Cr(CO)6 adsorbed on the clean RuAl(110) surface, coverage 1.00 per nm², intact / r2SCAN+rVV10 (remark: at best metastable, as a reacted form is lower in r2SCAN+rVV10) / deformation energy of the surface 0.63 eV / deformation energy of the adsorbate 5.82 eV / interaction energy of the deformed adsorbate and surface -10.01 eV / nonlocal dispersion term of the adsorption energy -0.94 eV
amorphous In-Ga-Zn oxide (In:Ga:Zn = 1:4:1), O atom (bonded to 3 Ga; 3.18 Å from the defect) at interstitial H (charge -1; as H on metal; nearest metals Ga at 1.6 Å, Ga at 2.5 Å, In at 2.7 Å, Ga at 2.9 Å and Ga at 3.4 Å) / HSE06 on r2SCAN geometries (remark: such values missed their lab check; a learned potential made the glass; usually not the lowest form at this charge) / quadrupole coupling C_Q of ¹⁷O 5.64 MHz